compound & symmetry & case & method & remark & result \\
\hline
pristine bixbyite Y₂O₃(111) surface & - & ligand transfer O* + Hacnac → O-H* + acnac* (acnac = 4-iminopent-2-en-2-olate), which hands acnac to a top Y atom (originally bonded to 5 O), in-plane supercell area: 1.94 nm2 & r²SCAN+rVV10 & the ligand ends on another atom & final-state N-Y distance between the intended bonding atoms 4.47 Å; d(H–O) of the new bond in the product 0.96 Å \\
pristine GaAs(110) & - & Ga atom (bonded to 3 C, and to As of the surface) of intact adsorbed GaMe3, surface coverage 0.74 nm⁻² & HSE06 ΔSCF on r²SCAN+rVV10 geometries & its lab check passed, but had no case like this; at best metastable, as a reacted form is lower & ΔEB(Ga 2p3/2) relative to the substrate line -0.85 eV \\
Ni in place of one Si atom in the top plane of the Si/Ti-terminated TiSi(210) surface & - & axes b < c < a & rev-vdW-DF2 & - & z(Ni) − z(top atoms of clean surface) -0.17 Å; deviation of the nickel atom from the regular lattice position 0.17 Å; shortest Ni–Si distance 2.32 Å; shortest Ni–Ti distance 2.43 Å; partial charge on Ni from Bader analysis -1.09 e; largest shift in a host atom's position 0.08 Å \\
ZrN & Fm-3m & in hydrostatic tension & DFT-PBEsol & not checked against measurements; in r2SCAN an instability sets in before the peak & ideal hydrostatic tensile strength (first maximum of the true stress) 44.8 GPa; mean linear strain ε_eng at σ_peak 16 % \\
bimolecular gas-phase exchange BH₂Br + SiH₄ → BH₃ + SiH₃Br & - & - & r²SCAN-D4//ωB97X-D3(BJ) & not checked against measurements & activation enthalpy at 298 K relative to the separated reactants on the singlet surface 36.0 kJ mol⁻¹ \\
gallium aluminum phosphide (GaAl₃P₄) & No. 215 & manganese atom occupying a gallium lattice site, ordered phase of the alloy & hybrid DFT (HSE06) & less sure for a partly filled d or f shell; this method missed its lab check & trap level Et − Ev (0/+) 0.15 eV; donor ionization energy (0/+) 2.16 eV; acceptor ionization energy (-/0) 0.46 eV; trap depth Ec − Et (-/0) 1.84 eV \\
formation of [Ge(C₂H₅NO₂)(OH)(H₂O)]⁺ from [Ge(H₂O)₄]²⁺ and C₂H₄NO₂⁻ with release of 2 H₂O in aqueous solution & - & ligand, in any protonation state: glycinate & DLPNO-CCSD(T)/CBS//B3LYP-D4 plus ωB97M-V/SMD solvation with no outer waters & the same calculation in ωB97M-V/SMD missed its lab check; the method's mean absolute error on like measurements is 9.5 log units & log K for binding at 25 °C 28.3 \\
the aqueous cleavage of the Si-Si bond of SiF3-Si(OH)3 (a cluster model of silicon) by OH⁻ & - & 3 further explicit waters, etchant at 1 mol/L, associative path & ωB97M-V/SMD//B3LYP-D4 & this method missed its lab check & Eel(reactant complex) − Eel(separated reactants) -110.1 kJ mol⁻¹; electronic energy ΔE of transition state 1 (2 hydrogen transfers and Si–O bond formation) referenced to the free reactants -84.9 kJ mol⁻¹; ΔE_elec of the intermediate (adduct) vs. separated reactants -162.0 kJ mol⁻¹; ΔE(TS2) relative to separated reactants, Si-Si bond cleavage with H transfer -62.7 kJ mol⁻¹; product complex (PC) electronic energy relative to infinitely separated reactants -303.5 kJ mol⁻¹ \\
TiB2 & P6/mmm & dissolved Sc, rich limits set by the pure elements or spontaneous vacancies, ignoring other compounds & RPBE on r²SCAN geometries & the same calculation in r2SCAN missed its lab check; may not be converged with the cell's size; this route is in doubt & Q (V_Ti mechanism, equilibrium, Ti-rich, from the most stable site) 10.78 eV; equilibrium activation energy Q for diffusion via Ti vacancies in the B-rich limit, measured from its lowest-energy site 7.67 eV \\
gaseous Ni(NH2NH)(EtCp) & - & - & ωB97M-V//ωB97X-D3(BJ) & - & multiplicity of the most stable spin state 1 \\
IGZO & No. 10 & iridium atom occupying a gallium lattice site, Ga and Zn ordered in rows, charge 0, spin 1, about Cs symmetry, nucleus: In with 6 O at 2.16 to 2.25 Å, 3.72 Å from the atom with the most spin & hybrid DFT (HSE06) & the isotropic part lacks core polarization & smallest-magnitude principal value of the ¹¹⁵In hyperfine tensor 2.53 MHz; principal ¹¹⁵In hyperfine coupling constant of intermediate magnitude 2.59 MHz; A(¹¹⁵In) principal value (largest in magnitude) 3.86 MHz \\
4H-silicon carbide & - & pair made of a magnesium atom occupying a silicon lattice site and interstitial oxygen, 4H polytype, charge -1, spin 1/2, on the quasi-cubic site of Si, about Cs symmetry, nucleus: O with 1 C at 1.35 Å, 1 Si at 1.63 Å and 1 Mg at 1.94 Å, part of the defect, 1.35 Å from the atom with the most spin & PBEsol on HSE06 geometries & - & isotropic ¹⁷O HFCC -18.0 MHz; ¹⁷O dipolar hyperfine coupling T (A∥ = a_iso + 2T) -16.0 MHz; ¹⁷O quadrupole coupling constant -7.30 MHz; ∫(ρ↑ − ρ↓) dV over the atom's Voronoi cell 0.093 electrons \\
amorphous In-Ga-Zn-O (In:Ga:Zn = 2:1:1) & - & O vacancy holding one H (charge 0; as H on metal; the missing O was bonded to 1 In, 1 Ga and 1 Zn; nearest metals Zn at 2.0 Å, Ga at 2.2 Å, In at 2.2 Å, Ga at 3.0 Å and Zn at 3.5 Å) & hybrid DFT (HSE06) & not checked against measurements; a learned potential made the glass; the structure isn't a minimum in HSE06; a separate and much higher structure than the next lower charge's; it may ionize in a larger cell & energy of charge state q minus the mean energy of states q−1 and q+1 (q is never stable when positive) 2.59 eV \\
V_Ga near the interface of pseudomorphic Al₀.₂₅Ga₀.₇₅N on GaN(0001) & - & 1.0 Å deep in Al₀.₂₅Ga₀.₇₅N, from interface 2 (N-polar (0001̄) GaN against Al₀.₂₅Ga₀.₇₅N), 4-fold N coordinated & TASK & one site in one model; one charge is only metastable; the defect moves or rebonds away from this site; not converged with the cell's size; the same calculation in HSE06 missed its lab check & energy of the +4/+3 transition level relative to the valence-band edge of GaN -0.52 eV \\
gas-phase dissociation BMe2(OtBu) → BMe(OtBu) + CH3 & - & - & CCSD(T)//ωB97X-D3(BJ) & not checked against measurements & bond dissociation energy (BDE) at 0 K 4.23 eV \\
(V_O + F) near the interface of β-Ga₂O₃(2̄01) with overlying amorphous Al₂O₃ & - & d_int = 0.7 Å (in a-Al₂O₃, from interface #2) & DFT (r2SCAN) & one site in one model; a lower structure may be missing; not checked against measurements & binding energy (positive if bound) relative to interstitial F 4.5 Å into the β-Ga2O3 (Fermi level at the VBM of β-Ga2O3) 4.07 eV; binding energy (positive if bound) relative to interstitial F 4.5 Å into the β-Ga2O3 (Fermi level at mid-gap of β-Ga2O3) 4.07 eV \\